With r²SCAN molecular dynamics, we obtain for the recoil ejection of Mg from the surface of MgO(100) after 11.4 per nm² O-to-2 F replacements on the bare surface (15.9 eV Mg recoil perpendicular to and away from the surface, site 0.45 Å below the outermost atom, 5 Mg–F surface bonds, cell area 1.41 nm², 0 K, one run) a maximum force opposing ejection of the Mg atom of 6.01 eV/Å, an upward shift of the magnesium atom where the force is largest of 1.88 Å, an emission angle with respect to the normal at the moment the magnesium escapes the surface of 13 degrees, a lateral kinetic energy of the Mg atom as it clears the surface of 0.07 eV, a substrate kinetic energy as the magnesium atom escapes from the surface of 1.81 eV and a maximum displacement magnitude among slab atoms when the Mg recoil has just cleared the surface of 1.24 Å.